First-principles data

According to r²SCAN, a neutral Ti monovacancy in ordered Zr₀.₅Ti₀.₅NbN₂ (space group P3m1) (32-atom cell, from the pure elements) has a defect formation energy of 3.89 eV.
At the mBEEF level, a neutral Ta-on-Al antisite defect (next to 6 Al and 6 Ta) in ZrTa₃Al₂C₂ (space group P3m1) (32-atom cell, from the pure elements) (remark: doubtful: it includes the strain energy of another functional's geometry) shows a defect formation energy of 1.26 eV.